{"formula": "CrCoIr3", "sg": "P-1", "xc": "r²SCAN", "mean Bader effective charge Q_B of Cr [e]": 1.02, "mean Bader effective charge Q_B of Co [e]": 0.40, "mean Bader effective charge Q_B of Ir [e]": -0.47}
{"formula": "PdTiO4", "sg": "I41md", "xc": "r²SCAN", "mean Bader effective charge Q_B of Pd [e]": 1.59, "mean Bader effective charge Q_B of Ti [e]": 2.38, "mean Bader effective charge Q_B of O [e]": -0.99}
{"formula": "V4Fe4Ir5", "sg": "I4/m", "xc": "r²SCAN", "mean Bader effective charge Q_B of V [e]": 1.16, "mean Bader effective charge Q_B of Fe [e]": 0.15, "mean Bader effective charge Q_B of Ir [e]": -1.05}
{"formula": "Li4HfS4", "sg": "C2/m", "xc": "r²SCAN", "mean Bader effective charge Q_B of Li [e]": 0.89, "mean Bader effective charge Q_B of Hf [e]": 2.28, "mean Bader effective charge Q_B of S [e]": -1.46}
{"formula": "Sc2NiIn2Sn4", "sg": "Cmmm", "xc": "r²SCAN", "mean Bader effective charge Q_B of Sc [e]": 1.43, "mean Bader effective charge Q_B of Ni [e]": -0.54, "mean Bader effective charge Q_B of In [e]": 0.06, "mean Bader effective charge Q_B of Sn [e]": -0.61}
{"formula": "RbPd2O3", "sg": "R-3m", "xc": "r²SCAN", "mean Bader effective charge Q_B of Rb [e]": 0.87, "mean Bader effective charge Q_B of Pd [e]": 0.97, "mean Bader effective charge Q_B of O [e]": -0.94}
{"formula": "CaAgAu2Ga2", "sg": "P-3m1", "xc": "r²SCAN", "mean Bader effective charge Q_B of Ca [e]": 1.46, "mean Bader effective charge Q_B of Ag [e]": 0.02, "mean Bader effective charge Q_B of Au [e]": -1.06, "mean Bader effective charge Q_B of Ga [e]": 0.32}
{"formula": "Ca6VN5", "sg": "P63/mcm", "xc": "r²SCAN", "mean Bader effective charge Q_B of Ca [e]": 1.42, "mean Bader effective charge Q_B of V [e]": 1.04, "mean Bader effective charge Q_B of N [e]": -1.91}